## Sr₂AlGe₃ (space group Pnma)
r2SCAN results
ρλ along the worst axis: 255 ×10⁻¹⁶ Ω m²

## La₃ScSn₂ (space group Immm)
r2SCAN results
ρλ along the worst axis: 48.1 ×10⁻¹⁶ Ω m²
transport spin polarization P_t: 48 %